DFT results

Q: What does DFT-LDA give for VPb2AlO6 (space group Amm2)?
A: The hole effective mass m_h* harmonically averaged over directions is 0.408 m₀.

Task: estimate the r²SCAN+D3(BJ) result for Zr2YNaO6 (space group Amm2) (external pressure of 6 GPa).
Answer: hole effective mass m_h* harmonically averaged over directions 1.626 m₀

Task: estimate the r2SCAN meta-GGA result for ScAlN2 (space group P4/mmm) (+1.5% biaxial strain in the (100) plane).
Answer: hole effective mass m_h* harmonically averaged over directions 0.324 m₀, energy relative to the unstrained structure 7.357 meV atom⁻¹ and mean in-plane stress σ_∥ (positive = tensile) 7.938 GPa

Task: estimate the rev-vdW-DF2 result for beta-CdH2O2 (under uniaxial strain of +4.5% in the [11-20] direction, other dimensions fixed).
Answer: hole effective mass m_h* harmonically averaged over directions 1.227 m₀, energy relative to the unstrained structure 5.839 meV atom⁻¹ and uniaxial normal stress (compression negative) 4.493 GPa

Q: What does DFT (PBEsol) give for Ga2InBiO6 (space group R3)?
A: The hole effective mass m_h* harmonically averaged over directions is 2.019 m₀.

Q: What does DFT (PBEsol) give for RbAgO (space group I4/mmm) (-0.5% biaxial strain in the (001) plane) (remark: doubtful)?
A: The hole effective mass m_h* harmonically averaged over directions is 3.556 m₀.

Q: What does DFT (PBEsol) give for Ti2HfPb3O9 (space group Cmmm) (external pressure of 2 GPa) (remark: doubtful)?
A: The hole effective mass m_h* harmonically averaged over directions is 0.442 m₀.

Q: What does WC give for Zn3CdTe4 (space group Cm) ((001)-plane biaxial strain: -1.5%)?
A: The hole effective mass m_h* harmonically averaged over directions is 0.186 m₀, the energy relative to the unstrained structure is 2.812 meV atom⁻¹ and the mean in-plane stress σ_∥ (positive = tensile) is -1.021 GPa.

Q: What does PBEsol+U give for CSiO4 (space group F-43m) (remark: doubtful)?
A: The hole effective mass m_h* harmonically averaged over directions is 1.422 m₀.

Task: estimate the PBE+D3(BJ) result for MgSiAs2 (space group Pna21).
Answer: hole effective mass m_h* harmonically averaged over directions 0.295 m₀

Q: What does rev-vdW-DF2 give for GeSc2Se2Te2 (space group Imm2) (remark: doubtful)?
A: The hole effective mass m_h* harmonically averaged over directions is 0.536 m₀.

Task: estimate the DFT-LDA result for Pb2BiTaO6 (space group Amm2).
Answer: hole effective mass m_h* harmonically averaged over directions 0.617 m₀

Q: What does WC give for Hf2ZrTiO8 (space group P2/m) (+1.5% uniaxial strain along [001], other dimensions held)?
A: The hole effective mass m_h* harmonically averaged over directions is 1.980 m₀.

Task: estimate the DFT-LDA result for MgZnO2 (space group R-3m) (+1.2% uniaxial strain along [0001]).
Answer: hole effective mass m_h* harmonically averaged over directions 1.074 m₀

Task: estimate the PBE+D3(BJ) result for CaBrCl (space group P2/m) (remark: doubtful).
Answer: hole effective mass m_h* harmonically averaged over directions 1.450 m₀

Task: estimate the r²SCAN+D3(BJ)-ATM result for Zr2Ba3S7 (space group I4/mmm) ((001)-plane biaxial strain: -2.4%).
Answer: hole effective mass m_h* harmonically averaged over directions 0.773 m₀, energy relative to the unstrained structure 15.58 meV atom⁻¹ and mean in-plane stress σ_∥ (positive = tensile) -4.133 GPa